{"formula": "WC", "sg": "P-6m2", "case": "Sc migration by the vacancy mechanism, on W's site, paired with a vacancy of W", "xc": "RPBE on r2SCAN geometries", "remark": "not checked against measurements; may not be converged with the cell's size", "solute-vacancy binding energy (positive if they attract) [eV]": 0.69}
{"formula": "gaseous Rh(CO)3(NO)", "case": "name: tricarbonyl(nitrosyl)rhodium", "xc": "binary-encounter-Bethe (BEB) theory on G0W0 levels//ωB97X-D3(BJ)", "remark": "not checked against measurements", "peak total electron-impact ionization cross section [Å²]": 18.0, "electron energy at the peak of the ionization cross section [eV]": 90}
{"formula": "non-crystalline SiOCN with 11 atom % H (represented by Si₄₀O₄₀N₁₈C₁₀H₁₄)", "case": "reaction Si-N + CH3OH → Si-OCH3 + H-N of one molecule with one Si-N bond, mean over 3 typical bonds", "xc": "r2SCAN on r2SCAN+rVV10 geometries", "remark": "barely checked against measurements; the glass is a bond-switching model; probably about 0.2 eV too low, to judge by coupled cluster on molecules; at some sites the attacked bond doesn't fully break; at some sites a higher saddle may lie on the way", "transition-state energy (relative to the free gas and the empty glass) [eV]": 2.49, "activation barrier (from the molecule's lowest state beside the bond) [eV]": 2.51}
{"formula": "magnesium substituted on the hafnium site at the 180° domain wall on (100) in ferroelectric Pca2_1 Hf₀.₅Zr₀.₅O₂", "case": "with the tetragonal pattern reversed and the polar layers in register, cations ordered in planes that alternate along c, charge -2, defect at (0, 0, 0) of the non-polar parent's cell, one defect per 51 Å² of wall, wall moving with oxygen crossing the cation plane", "xc": "LDA on r2SCAN+rVV10 geometries", "remark": "not checked against measurements", "barrier for the same area of wall without the defect [eV]": 0.138}
{"formula": "the aqueous oxidation of the Si-H bond of SiH2(CH3)-H (a cluster model of hydrogen-rich SiC or SiCO) by HO2⁻", "case": "3 further explicit waters, etchant at 1 mol/L, multistep oxidation", "xc": "DLPNO-CCSD(T)/CBS//B3LYP-D4 plus ωB97M-V/SMD solvation", "remark": "this method missed its lab check", "Gibbs energy barrier at 25 °C (largest rise from the reactants or any minimum reached first) [kJ/mol]": 74.6, "log10 of the Eyring rate per bond in s⁻¹ (25 °C, 1 mol/L of etchant)": -0.3}
{"formula": "rutile O₂Ti", "sg": "P4₂/mnm", "case": "vanadium incorporated on the titanium sublattice, charge 0, spin 1/2, about C2v symmetry, nucleus: O with 2 Ti at 1.89 Å and 1 V at 2.16 Å, 2.16 Å from the atom with the most spin", "xc": "r2SCAN on HSE06 geometries", "remark": "its structure isn't quite that of the measured centre", "quadrupole coupling eQVzz/h of ¹⁷O [MHz]": -1.69, "net spin on the atom (in its Voronoi cell) [electrons]": -0.004}
{"formula": "clean (0001) surface of β-Si₃N₄", "case": "N atom (bonded to 3 Si) of intact adsorbed trisilylamine, coverage 0.67 per nm²", "xc": "PBEsol ΔSCF on r2SCAN+rVV10 geometries", "remark": "its lab check passed, but had no case like this; the surface is metastable, as it has a lower form; at best metastable, as a reacted form is lower", "core-level N 1s binding energy (from the vacuum level of the adsorbate-free surface, calibrated to one measured line) [eV]": 404.48, "core-level N 1s binding-energy shift (relative to the substrate's own line) [eV]": 1.67}
{"formula": "Ta", "sg": "Im3̄m", "case": "diffusion of tantalum-site indium via tantalum vacancies, path: the lowest for long-range travel", "xc": "RPBE", "migration barrier [eV]": 0.91}
{"formula": "reaction Zr(CH3)CpCl2* → ZrCpCl2* + CH3* on Al-terminated D023-ZrAl3(110)", "xc": "RPBE//rev-vdW-DF2", "remark": "this method puts whole depositions too far uphill", "reaction energy (each species adsorbed separately) [eV]": -0.73}
{"formula": "β-Ga2O3", "sg": "C2/m", "case": "C on O's site next to Ti on Ga's site, charge 0, spin 1/2, on the Ga site with 6 O at a mean 2.00 Å and the O site with 3 Ga at a mean 1.87 Å, about Cs symmetry, nucleus: C with 2 Ga at 1.89 Å and 1 Ti at 1.91 Å, part of the defect and with the most spin", "xc": "r2SCAN on HSE06 geometries", "remark": "this charge is never the stable one; in a test radical the isotropic part was over 25% off the all-electron value", "isotropic ¹³C hyperfine coupling a [MHz]": 123, "axial ¹³C hyperfine coupling b (A∥ = a + 2b) [MHz]": 59.5}
{"formula": "MgO", "sg": "Fm-3m", "case": "Na on Mg's site, charge 0, spin 1/2, about Cs symmetry, nucleus: O with 6 Mg at 2.08 to 2.12 Å, 2.92 Å from the atom with the most spin", "xc": "PBEsol on HSE06 geometries", "remark": "HSE06, which gave the structure, may spread the hole too far; its structure isn't quite that of the measured centre", "isotropic ¹⁷O hyperfine coupling a [MHz]": -0.51, "axial ¹⁷O hyperfine coupling b (A∥ = a + 2b) [MHz]": -3.74, "quadrupole coupling eQVzz/h of ¹⁷O [MHz]": -0.47, "net spin on the atom (in its Voronoi cell) [electrons]": 0.024}
{"formula": "Mg3 cluster adsorbed on clean AlN(101̄0)", "case": "unreacted with the surface", "xc": "GGA-PBEsol", "remark": "the same calculation in r2SCAN+rVV10 missed its lab check", "energy of the heaped or upright form less the flat-lying form [eV]": 0.17}
{"formula": "Si", "case": "Au_Si–Oᵢ pair, net spin 1 μB at charge 0 and 0 μB at charge -1", "xc": "r²SCAN", "remark": "such values missed their lab check", "emission width at 0 K (electron capture at charge 0) [eV]": 0.10, "emission width at 0 K (hole capture at charge -1) [eV]": 0.10}
{"formula": "ZrB2", "sg": "P6/mmm", "case": "Fe migration by the interstitial mechanism", "xc": "r²SCAN", "remark": "not checked against measurements; may not be converged with the cell's size", "solution energy at the highest saddle (against bulk Fe) [eV]": 8.85}
{"formula": "HI* dissociation into H* and I* on CO-covered Rh(111) (CO coverage 9.9 nm⁻²)", "case": "1.01 nm² cell", "xc": "optB88-vdW//rev-vdW-DF2", "remark": "the same calculation in rev-vdW-DF2 missed its lab check on clean surfaces' barriers; any barrier to entering the layer is left out", "energy of the transition state relative to the gas-phase reactant [eV]": 0.00}
{"formula": "W on Hf's site near the interface of amorphous HfO2 on monolayer WSe2", "case": "3.4 Å into the amorphous HfO2 from interface 1, at a site bonded to 6 O", "xc": "r2SCAN+rVV10", "remark": "one site in one model; the same calculation in HSE06 missed its lab check", "effective correlation energy U (charge +1) [eV]": 0.66, "effective correlation energy U (charge 0) [eV]": 0.66}
{"formula": "oxidation of the Cd–Te bond in the CdTe cluster model Cd(OH)(H₂O)₂-TeH by Br₂ in aqueous solution", "case": "3 further explicit waters, etchant at 1 mol/L, multistep oxidation", "xc": "r2SCAN-D4/SMD//B3LYP-D4", "remark": "this method missed its lab check; a structure keeps a stray imaginary mode; includes the metal's uptake of water; the metal may hold too few waters", "Gibbs energy of the reactant complex relative to the separated reactants (25 °C) [kJ/mol]": -5.6, "Gibbs energy of the first intermediate relative to the separated reactants (with the bond whole and no new group other than water on the metal, 25 °C) [kJ/mol]": -110.5, "Gibbs energy of the second intermediate relative to the separated reactants (with the bond whole and no new group other than water on the metal after the oxidant has split, 25 °C) [kJ/mol]": -129.0, "Gibbs energy of the third intermediate relative to the separated reactants (with the bond whole and no new group other than water on the metal after the oxidant has split, 25 °C) [kJ/mol]": -179.5, "Gibbs energy of the product complex relative to the separated reactants (25 °C) [kJ/mol]": -198.8}
{"formula": "bare (110)-oriented molybdenum surface", "case": "O atom (bonded to C, and to 2 Mo of the surface) of intact adsorbed COS, coverage 0.89 per nm²", "xc": "PBEsol ΔSCF on r2SCAN+rVV10 geometries", "remark": "not checked against measurements; partly dissociated, with a bond stretched by over 18%; at best metastable, as a reacted form is lower", "core-level O 1s binding-energy shift (relative to O bonded to C in gaseous COS, after adding the adsorbate-free surface's work function) [eV]": -4.26}
{"formula": "amorphous HfO₂ surface model (OH coverage = 6.7 nm⁻²)", "case": "loss peak (mostly the O-H stretch of hydrogen-bonded OH bonded to Hf) in the infrared difference spectrum (after less before, reacting groups only, field normal to the surface, 20 cm-1 line width) of the step O-H* + MoO2Cl2 → O-MoO2Cl* + HCl, 1.2 nm² cell", "xc": "r2SCAN+rVV10", "remark": "not checked against measurements; one small patch, and a learned potential made the glass; the product may have lower forms", "infrared intensity lost (per cell, as that of one line of the same height) [km/mol]": 29}
{"formula": "AlAs", "case": "C_As–Hᵢ pair, charge -2, C2v symmetry", "xc": "r²SCAN", "mean distance from H to 2 Al neighbours (for the defect's H, 64-site cell, one k-point) [Å]": 1.784, "mean distance from C to 4 Al neighbours (for the defect's C, 64-site cell, one k-point) [Å]": 2.004, "net spin moment [μB]": 0}
{"formula": "amorphous In-Ga-Zn oxide (In:Ga:Zn = 2:3:1)", "case": "Zn atom (bonded to 4 O at 1.92 to 2.08 Å), defect-free, quenched sample 6", "xc": "r²SCAN", "remark": "such values missed their lab check; a learned potential made the glass", "quadrupole coupling C_Q of ⁶⁷Zn [MHz]": 21.3, "field-gradient asymmetry η": 0.63}
{"formula": "*CH₂CH + *O → *C₂H₂ + *OH on Ir(100)", "xc": "rev-vdW-DF2", "remark": "this method missed its lab check", "activation barrier from the separately adsorbed reactants [eV]": 0.96}
{"formula": "GaN", "case": "Feᵢ, charge +2, 4 unpaired electrons, no free-carrier scattering, 1e20 defects/cm³", "xc": "HSE06 (partly with r2SCAN force constants) + T-matrix and Boltzmann transport", "remark": "the same calculation in r2SCAN missed its lab check on dopants that give free carriers; the defect's scattering is probably a little low; leaves out scattering by the defect's spin or reorientation; the force constants are rough", "mean phonon-defect scattering rate from the force-constant change alone (1 THz) [ns⁻¹]": 0.15, "mean phonon-defect scattering rate from the force-constant change alone (1.5 THz) [ns⁻¹]": 0.94, "mean phonon-defect scattering rate from the force-constant change alone (2 THz) [ns⁻¹]": 4.0, "mean phonon-defect scattering rate from the force-constant change alone (3 THz) [ns⁻¹]": 55, "mean phonon-defect scattering rate from the force-constant change alone (4 THz) [ns⁻¹]": 150, "mean phonon-defect scattering rate from the force-constant change alone (6 THz) [ns⁻¹]": 130}
{"formula": "association complex formed by RhH₂Cl and BH₃ in the gas phase before they exchange ligands to yield RhH₃ and BH₂Cl", "case": "singlet", "xc": "PW6B95-D3(BJ)//ωB97X-D3(BJ)", "remark": "not checked against measurements", "enthalpy at 298 K relative to the separated reactants [kJ/mol]": -173.1}